Simulation summary

r2SCAN gives cubic Ta3Si (Pm-3n) (on the lattice of V3Si) a D(E) averaged from about 0.2 eV below to about 0.2 eV above EF of 0.660 states/eV per atom.